Calculated properties

crystal & symmetry & expt. & theory & result \\
\hline
Ta$_2$CuSnAs$_4$ & #121 & - & r²SCAN & incompressibility 69 GPa \\
CsYZnSe$_3$ & #63 & optical gap 2.29 eV (orthorhombic, (001) face) & r²SCAN+rVV10 & theoretical electronic band gap 2.55 eV \\